Calculated properties

| formula | space group | theory | result |
|---|---|---|---|
| InTl2I3 | Immm | r2SCAN+SOC | r2SCAN Eg w/ SOC 1.59 eV |
| BaMgS2 | P21/c | r2SCAN+rVV10 shifted to the HSE06 gap | long-wavelength refractive index 2.15; optical dielectric constant 4.62; refractive index n (λ = 589 nm) 2.23; birefringence Δn at long wavelengths 0.012; refractive-index anisotropy at 589 nm 0.015; Abbe number Vd 20 |
| Y2YbSe4 | Pnma | r2SCAN+rVV10 | formation enthalpy -2.22 eV/atom |
| Ru3Ta2Si2 | R3m | r2SCAN meta-GGA | valence-band hole effective mass within the ab plane 0.41 m_e; hole effective mass along the c axis 2.9 m_e |